HSE12s run on ditantalum silicide (Ta2Si) [Pnma, #62], (100)-oriented surface, 13.4 Å thin film finished: calculated bandgap = 0.00 eV; vs observed: bulk Ta2Si (I4/mcm): band gap 0 eV (metallic, no gap)
HISS+SOC run on (100) K2MgGeS4 surface [C2, #5], 3.5 Å thin film finished: calculated bandgap = 3.67 eV
vdW-DF run on Nb5WPtAl [Pmm2, #25] finished: calculated bandgap = 0.00 eV
DFT-HSE06 run on WNi2 [Immm, #71] finished: calculated bandgap = 0.00 eV
HISS run on (100) K2PtAs2 surface [Cmcm, #63], 9.5 Å thin film finished: calculated bandgap = 0.00 eV
DFT-HSE06 run on PbInGaO4 [Imma, #74] finished: calculated bandgap = 2.58 eV
DFT-r2SCAN run on CoGa2Al6 [Immm], (001) surface, 18.7 Å film finished: calculated bandgap = 0.00 eV
HSEsol run on (010) ScZrCoSi2 surface [C2/m, #12], 7.7 Å thin film finished: calculated bandgap = 0.00 eV
DFT-HSE06 run on LiZrRhPb [F-43m, #216] finished: calculated bandgap = 1.58 eV
DFT-HSE06 run on SrScP [P4/nmm, #129] finished: calculated bandgap = 0.00 eV
DFT-HSE06 run on Fr2Li2ZnHgSe4 [C222, #21] finished: calculated bandgap = 2.10 eV
DFT-HSE06 run on (010) W4Ni3 surface [Cm, #8], 6.6 Å thin film finished: calculated bandgap = 0.00 eV